Formula  Space group  System  Functional  Remark  Result
amorphous Si₂N₂O with surface coverages of 1.7 nm⁻² for NH₂, 3.4 nm⁻² for OH and 3.4 nm⁻² for NH  -  reaction O-H* + Si2H6 → O-SiH2(SiH3)* + H2, cell footprint 1.18 nm²  r2SCAN+rVV10  one patch of a glass that a learned potential made; the slab has a lower form  H-H separation at the saddle point (bond formed in the reaction) 1.27 angstrom; Si–O separation at the saddle point for the bond that forms 1.79 angstrom; O–H separation at the saddle point for the bond that breaks 1.07 angstrom; Si–H separation at the saddle point for the bond that breaks 1.86 angstrom; lower limit of the transition-state imaginary frequency 845 cm⁻¹; ZPE contribution to the energy of the transition state measured from the separated reactants -0.07 eV
β-Si3N4  P63/m  Sn on Si's site, net spin 0 μB at charge 0 and 1 μB at charge -1  DD-r2SCAN  one charge is never the lowest (negative U)  total mass-weighted distortion ΔQ (0/-1) 4.68 amu^½ Å; largest shift in atomic position between the relaxed 0 and -1 charge states 0.36 angstrom
isolated neutral Mg–Ni atom pair  -  lowest-energy electronic solution found, vs. two non-interacting atoms  scalar-relativistic r2SCAN  not checked against measurements  energy relative to the separated atoms at R = 1 Å 51.00 eV; energy relative to the separated atoms at R = 1.1 Å 31.14 eV; energy relative to the separated atoms at R = 1.2 Å 19.41 eV; energy relative to the separated atoms at R = 1.3 Å 12.29 eV; energy relative to the separated atoms at R = 1.4 Å 7.811 eV; energy relative to the separated atoms at R = 1.5 Å 4.915 eV
free-standing (001) slab of polar orthorhombic (Pca21) ZrO₂ with 3 cation layers  -  P ∥ c, OH⁻(ads) on the P+ face and H⁺(ads) on the P− face, 1 of each per 27 Å² cell  r2SCAN+rVV10  not checked against measurements  avg. bond length (cation layer no. 1 from the +P surface) 2.092 angstrom; avg. bond length (cation layer no. 2 from the +P surface) 2.147 angstrom; avg. bond length (cation layer no. 3 from the +P surface) 2.111 angstrom
atomic Cl adsorbed on Al-terminated θ-CuAl2(001) precovered with 15.7 Al per nm²  -  1.46 nm² cell  r2SCAN+rVV10//rev-vdW-DF2  the same calculation in rev-vdW-DF2 missed its lab check on clean surfaces; the surface itself rearranges  chemisorption or physisorption energy (negative if bound) -3.95 eV; shift in adsorption energy vs. the clean surface (positive if weaker) -0.04 eV
a free-standing (010) film of 7 cation layers cut from polar orthorhombic (Pca21) Hf0.5Zr0.5O2  -  polar axis c, Hf and Zr in alternate planes, bare  r2SCAN+rVV10  not checked against measurements  E_surf (mean of both faces) 2.31 J/m2; ΔE vs. bulk monoclinic (P21/c) 585.5 meV per cation; parent-crystal ΔE vs. bulk monoclinic (P21/c) 38.7 meV per cation; unsigned vacuum potential jump ΔV_vac between opposite faces 0.08 eV
Al(NMe2)3 adsorbed on Si(100)-(2×1), with one OH and one H on each dimer, and every OH on the same side of the row  -  coverage 0.85 per nm², reacted: AlC6H19N3 (with H from the surface, on O)  RPBE-D3//r2SCAN+rVV10  not checked against measurements; counts from the monomer, though the vapour can be largely dimers; other products may be lower  energy of reactive adsorption from the gas phase, negative for exothermic adsorption -2.76 eV
clean (2×1)-reconstructed Si₀.₇₅Ge₀.₂₅(001) under −1.0% epitaxial strain, matched to Si  -  reaction SiH2Cl2(g) → SiHCl2* + H* (dissociative adsorption) at the two atoms of one dimer (bare Ge and bare Ge), cell cross-section 2.36 nm² parallel to the surface  r2SCAN+rVV10  one random arrangement of the alloy  Si-Ge bond length of the newly formed bond in the product 2.37 angstrom; H-Ge bond length of the newly formed bond in the product 1.54 angstrom
shorted BaTiO₃-based FeCAP (P4mm phase, (001) orientation) with Rh(001) electrodes  -  17 cation planes thick, ending in TiO2, fcc Rh strained to fit the film, abrupt single-domain model  spin-polarized r2SCAN+rVV10 on geometries relaxed without spin  the same calculation in HSE06 missed its lab check; carriers spilled into the film in r2SCAN+rVV10, so barriers and fields reflect a pinned band edge, not the interface  electron Schottky barrier height with polarization pointing away from the interface 0.34 eV; electron Schottky barrier height with polarization pointing toward the interface -0.30 eV; φ_Bp at the interface where P points from the electrode into the film 1.87 eV; hole Schottky barrier height with polarization pointing toward the interface 2.51 eV
columbium  Im3̄m  diffusion of interstitial H, ignoring quantum-mechanical tunneling  PBEsol + harmonic transition-state theory on rescaled r2SCAN geometries and vibrations  the same calculation in r2SCAN missed its lab check on activation energies; rough, as the barrier is comparable to kT  log10 of the diffusion coefficient in m²/s at 100 °C -8.6; log10 of the diffusion coefficient in m²/s at 400 °C -7.7; log10 of the diffusion coefficient in m²/s at 800 °C -7.3; Arrhenius activation energy E_a of diffusion at 400 °C 0.14 eV; log₁₀ of the diffusivity prefactor in m²/s at 400 °C -6.7
interstitial O in amorphous Ga-Zn oxide (Ga:Zn = 1:5)  -  at a site where it rests at charge 0 as a peroxide ion, with O bonded to Ga at 1.94 Å, Zn at 2.05 Å, Zn at 2.23 Å, and O bonded to Zn at 1.97 Å, Zn at 2.14 Å  HSE06  a learned potential made the glass; not checked against measurements, and a related check on crystals missed; a single hole may be bound too weakly; one site in one model; a lower form of another sort isn't counted  effective correlation energy U_eff -0.69 eV
CH₄ on the (111) face of fluorinated bixbyite In₂O₃ with 3.4 bridging F/nm²  -  not dissociated, surface concentration 0.56E14 cm-2  HSE06-D3//r2SCAN+rVV10  not checked against measurements  E_slab+ads − E_slab − E_ads,free -0.30 eV
4H-carborundum  -  Cr substitutional on Si, 4H crystal, h site of the Si sublattice, uncharged defects, spin 2S = 2, n_def = 1×10²⁰ cm⁻³, mean over all directions  PBEsol (partly with r2SCAN force constants) + T-matrix and Boltzmann transport  the same calculation in r2SCAN missed its lab check; leaves out scattering by the defect's spin or reorientation; from a small supercell, whose images affect the defect strongly  300 K lattice thermal conductivity with phonon MFPs boundary-limited to 20 nm 25.3 W/(m·K); 300 K lattice thermal conductivity with phonon MFPs boundary-limited to 100 nm 56.0 W/(m·K); 300 K lattice thermal conductivity with phonon MFPs boundary-limited to 1000 nm 114 W/(m·K)
O-precovered Ru(0001) (0.25 ML, hcp sites, 2×2)  -  C atom (in CO; bonded to O, and to Ru of the surface) of reacted COS (split into CO (on Ru) and S (on Ru)), θ = 0.99 nm⁻²  PBEsol ΔSCF on r2SCAN+rVV10 geometries  not checked against measurements; other products may be lower  binding-energy shift ΔE_b of the C 1s photoemission peak after adding the work function of the surface without adsorbates, taking C attached to O and S in gas-phase COS as zero -4.28 eV
vapor-phase ligand metathesis of HfCl₄ with SiH(CH₃)₃ giving HfHCl₃ and SiCl(CH₃)₃  -  -  ωB97X-D3(BJ)  -  Hf–Cl interatomic distance for the bond that reacts in the first reactant 2.31 angstrom; Mayer bond order in reactant 1 of the Hf–Cl bond involved in the reaction 1.17; first reactant's Hirshfeld charge on hafnium 0.66 e; R_Si–H (reacting bond in reactant 2) 1.49 angstrom; Mayer bond order (MBO) of the reactive Si–H bond in the second reactant 0.94; silicon partial charge in reactant 2 (Hirshfeld scheme) 0.36 e
gas-phase dissociation C6H5Cl → Ph + Cl  -  parent molecule: chlorobenzene  B2GP-PLYP-D3(BJ)//ωB97X-D3(BJ)  not checked against measurements  bond dissociation energy at 0 K 4.13 eV